Calculations on the (010) surface of AuSbSnTe3 (P21/m) (8.6 Å film) with WC yield an ionization energy of 4.69 eV.
With LC-ωPBE, we obtain for a molybdenum dopant on a tungsten site (next to 5 S and 1 Te) in S4Te2W3 (Cm) (1 in 9) a theoretical widest gap near the Fermi level of 5.192 eV and a theoretical gap between filled and empty levels of 5.192 eV.
With r²SCAN+D4, we obtain for the (10-11) surface of GaIn2Sr4 (R-3m) (14.3 Å film) a density of states within about 0.2 eV of the Fermi level of 0.945 states/eV per atom.
Calculations on a sheet of Se4SnTi (C2/m) (4 layers) with HSE12 yield a theoretical band gap of 0.00 eV.
With HSE, we obtain for Cu2ZnSiTe4 (P1) a lattice constant a of 7.326 Å, a lattice constant b of 7.329 Å, a lattice constant c of 8.506 Å, a density of 5.624 g/cm³, a mean distance to the nearest neighbour of 2.560 Å and a mean distance from Te to its 4 nearest neighbours of 2.599 Å. As measured, Cu2ZnSiTe4 (tetragonal) has a density of 5.795 g/cm³ (from X-ray cell).
Calculations on a sulfur dopant on an oxygen site (next to 3 Ca and 3 Sr) in Ca2O3Sr (P-3m1) (1 in 12) with HSE yield a theoretical widest gap near the Fermi level of 4.543 eV and a theoretical gap between filled and empty levels of 4.543 eV.
Calculations on the (100) surface of Ir3Zn7 (C2/m) (6.7 Å film) with GGA-PBEsol yield a surface energy of 1.97 J/m2.
Calculations on the (11-20) surface of Co5Ir2 (R-3m) (5.2 Å film) with r²SCAN (remark: doubtful: it includes the strain energy of another functional's geometry) yield a surface energy of 2.53 J/m2.